Computed values

PBE0@PBE gives cubic CaO3Si perovskite a theoretical minimum direct band gap of 7.168 eV. HSE06@PBE gives cassiterite (O2Sn) a theoretical minimum direct band gap of 2.723 eV. When it is measured, the band gap is 3.5 eV (n-type electrode). hybrid DFT (HSE06) gives a sheet of WSSe a theoretical minimum direct band gap of 2.401 eV. WC gives cubic perovskite CaO3Sn (#221) a theoretical minimum direct band gap of 2.091 eV. HSE06@PBE gives ordered ZnS0.5Te0.5 (#156) (1 GPa) a theoretical minimum direct band gap of 1.041 eV. PBE+D3(BJ) gives Al2PAs (R3m) (+3% uniaxial strain along [0001]) a theoretical minimum direct band gap of 1.903 eV. HSEsol gives GeSc4Te7 (#164) (+1.6% equibiaxial strain in (0001)) a theoretical minimum direct band gap of 1.638 eV. GW (G0W0@LDA) gives ScGaN2 (P3m1) a theoretical minimum direct band gap of 3.305 eV. GW (G0W0@PBE) gives Ruddlesden-Popper O4Sr2Ti (#139) a theoretical minimum direct band gap of 3.955 eV. HSE06@PBE predicts that MgO7Si2Sn (#5) (under +3.38% shear between [001] and [010]) has a theoretical minimum direct band gap of 5.077 eV. HSE06+D3(BJ)-ATM predicts that 10H-SZn has a theoretical minimum direct band gap of 3.257 eV. In experiments on SZn (cubic, F-43m), the band gap is 3.8 eV (single crystal). HSEsol gives GeO3Ti (#148) (-3% equibiaxial strain in (0001)) a theoretical minimum direct band gap of 2.476 eV.